First-principles data

Compound & Symmetry & Case & Theory & ΔE$_{f}$ [eV] \\
\hline
orthorhombic ordered Sb$_{2}$Se$_{1.5}$S$_{1.5}$ & Pmc2$_{1}$, no. 26 & neutral antimony vacancy ($\mathrm{V_{Sb}}$), Sb-rich conditions & r²SCAN+rVV10 & 2.29 \\
monoclinic NaSn$_{2}$Te$_{3}$ & C2/m, no. 12 & neutral tellurium vacancy ($\mathrm{V_{Te}}$), Te-rich conditions & r²SCAN+rVV10 & 1.05 \\
SrAu2In2 & Pnma & neutral Au vacancy, Au-rich & r2SCAN & 1.00 \\
Fe3Ir2 & C2/m & neutral Fe vacancy, Fe-rich & r2SCAN & 1.89 \\
Sc2GeTe4 & R-3m & neutral Te vacancy, Te-rich & r2SCAN & 2.42 \\
tetragonal Na$_{5}$Gd$_{4}$Si$_{4}$O$_{16}$F & I$\bar{4}$, no. 82 & neutral silicon vacancy ($\mathrm{V_{Si}}$), Si-rich conditions & r2SCAN & 12.79 \\
MnGaAl2 & P42/mnm & neutral Mn vacancy, Mn-rich & r2SCAN & 2.16 \\
orthorhombic Hf$_{2}$TiO$_{6}$ & Pbcn, no. 60 & neutral hafnium vacancy ($\mathrm{V_{Hf}}$), Hf-rich conditions & r2SCAN & 15.92 \\
rhombohedral MgZr$_{2}$N & R$\bar{3}$m, no. 166 & neutral nitrogen vacancy ($\mathrm{V_{N}}$), N-rich conditions & r2SCAN & 4.03 \\
B1 barium monoxide & - & neutral oxygen vacancy ($\mathrm{V_{O}}$), O-rich conditions & r²SCAN+rVV10 & 5.88 \\
B2 ScRh & Pm$\bar{3}$m, no. 221 & neutral rhodium vacancy ($\mathrm{V_{Rh}}$), Rh-rich conditions & r2SCAN & 2.58 \\
monoclinic Lu$_{2}$ZrO$_{5}$ & C2/c, no. 15 & neutral oxygen vacancy ($\mathrm{V_{O}}$), O-rich conditions & r2SCAN & 7.08 \\
monoclinic ordered AuIn$_{0.5}$Ga$_{0.5}$ & P2$_{1}$/m, no. 11 & neutral indium vacancy ($\mathrm{V_{In}}$), In-rich conditions & r2SCAN & 1.19 \\
rhombohedral CaZr(BO$_{3}$)$_{2}$ (calcium zirconium borate) & R$\bar{3}$, no. 148 & neutral calcium vacancy ($\mathrm{V_{Ca}}$), Ca-rich conditions & r2SCAN & 11.66 \\
orthorhombic Sc$_{6}$Rh$_{2}$Sn & Immm, no. 71 & neutral scandium vacancy ($\mathrm{V_{Sc}}$), Sc-rich conditions & r2SCAN & 1.91 \\
tetragonal Al$_{2}$GeTe & I$\bar{4}$2d, no. 122 & neutral tellurium vacancy ($\mathrm{V_{Te}}$), Te-rich conditions & r²SCANh & 4.13 \\
orthorhombic CdZn$_{2}$O$_{3}$ & Cmc2$_{1}$, no. 36 & neutral oxygen vacancy ($\mathrm{V_{O}}$), O-rich conditions & r2SCAN & 3.39 \\
tetragonal Pd$_{3}$CuZn$_{4}$ & P4/mmm, no. 123 & neutral zinc vacancy ($\mathrm{V_{Zn}}$), Zn-rich conditions & r2SCAN & 1.31 \\
tetragonal Y$_{3}$HfIr$_{4}$ & P4/mmm, no. 123 & neutral yttrium vacancy ($\mathrm{V_{Y}}$), Y-rich conditions & r2SCAN & 3.15 \\
tetragonal Zr$_{2}$TiO$_{6}$ & P4$_{2}$/mnm, no. 136 & neutral zirconium vacancy ($\mathrm{V_{Zr}}$), Zr-rich conditions & r2SCAN & 15.07 \\
triclinic ordered Hf$_{0.75}$Zr$_{0.25}$O$_{2}$ & P1, no. 1 & neutral oxygen vacancy ($\mathrm{V_{O}}$), O-rich conditions & r2SCAN & 6.46 \\
Ba2Pt5Cu5 & Pmmm & neutral Cu vacancy, Cu-rich & r2SCAN & 0.72 \\
monoclinic Mn$_{4}$Pt$_{10}$ZnGe & P2/m, no. 10 & neutral manganese vacancy ($\mathrm{V_{Mn}}$), Mn-rich conditions & r2SCAN & 2.08 \\
Co7InN2 & Fm-3m & neutral N vacancy, N-rich & r2SCAN & 0.75 \\
orthorhombic Mg$_{2}$Ag$_{5}$Al & Pbam, no. 55 & neutral magnesium vacancy ($\mathrm{V_{Mg}}$), Mg-rich conditions & r2SCAN & 1.26 \\
Zr2N & P42/mnm & neutral N vacancy, N-rich & r2SCAN & 4.28 \\
B1 cadmium(II) telluride & - & neutral tellurium vacancy ($\mathrm{V_{Te}}$), Te-rich conditions & r²SCAN+rVV10 & 0.92 \\
tetragonal Hg$_{2}$GeTe$_{4}$ & I$\bar{4}$2m, no. 121 & neutral germanium vacancy ($\mathrm{V_{Ge}}$), Ge-rich conditions & r²SCAN+rVV10 & 1.30 \\
MgCd3S4 & P-43m & neutral S vacancy, S-rich & r2SCAN & 3.18 \\
trigonal ScHfN & P3m1, no. 156 & neutral nitrogen vacancy ($\mathrm{V_{N}}$), N-rich conditions & r2SCAN & 4.52 \\
hexagonal ordered Nb$_{2}$Ga$_{0.5}$Al$_{0.5}$C & P$\bar{6}$m2, no. 187 & neutral gallium vacancy ($\mathrm{V_{Ga}}$), Ga-rich conditions & r2SCAN & 2.69 \\
monoclinic Ho$_{2}$Pt$_{9}$Ge$_{3}$ & C2/c, no. 15 & neutral holmium vacancy ($\mathrm{V_{Ho}}$), Ho-rich conditions & r2SCAN & 4.94 \\